First-principles data

Formula	System	Functional	Remark	Distance from adsorbate Cl to the bonded surface Ti atom [Å]	Height relative to the topmost heavy atom of the surface before adsorption [Å]
clean C54-TiSi2(001)	Cl atom (bonded to Ti of the surface) of reacted WCl5 (split into Cl4W (on Si and Ti) and Cl (on Ti)), coverage 0.64 per nm²	r2SCAN+rVV10	the thin slab distorts; the surface is metastable, as it has a lower form; other products may be lower	2.26	2.4